## Al3BN4 (P-43m)
PET-OMat-S (machine-learned potential) results
ΔE_mix vs. F-43m BN and F-43m AlN: 217.9 meV/atom

## AlBN2 (P-4m2)
PW91 results
remark: doubtful: the cell and its end members may not have kept one structure
ΔE_mix vs. F-43m BN and F-43m AlN: 336.6 meV/atom